Computed values

Crystal; Symmetry; Case; Functional; Remark; Result
PtSe2 (platinum(IV) selenide); -; 2D sheet; optPBE-vdW; -; electron affinity 4.54 eV
Y2CuAl3; Cm; (010) surface, 6.6 Å film; GGA-PBEsol; -; work function 3.94 eV
tetragonal CaMg2Au2; #123; Mg(Au) (q = 0), 30-atom cell, from the pure elements; optPBE-vdW; doubtful: it includes the strain energy of another functional's geometry; formation energy 1.58 eV
tetragonal Mg4Sc3Ag; #123; -; r²SCAN; -; theoretical band gap 0.00 eV
SrRh4Ga6; P-6m2; -; HSE; -; density of states within about 0.4 eV of the Fermi level 0.342 states/eV per atom
trigonal BaMg2P2O8; #147; -; GGA-PBEsol; -; "elastic constant C44 21.99 GPa; Poisson's ratio (Hill average) 0.349; longitudinal speed of sound in a polycrystal 5.812 km/s; transverse speed of sound in a polycrystal 2.800 km/s; elastic Debye temperature 378.0 K"
triclinic Sc3Pd7; #2; Co(Pd) (site 4 of 4), 1 in 21; GGA-PBEsol; -; "lattice constant a 4.000 Å; lattice constant b 5.550 Å; lattice constant c 7.496 Å; mean distance from the doped site to its 12 nearest neighbours 2.755 Å; change in volume per atom -0.723 %"
tetragonal MoCo2Ni; #119; Fe(Mo), 1 in 9; r²SCAN; doubtful: it includes the strain energy of another functional's geometry; substitution energy -0.51 eV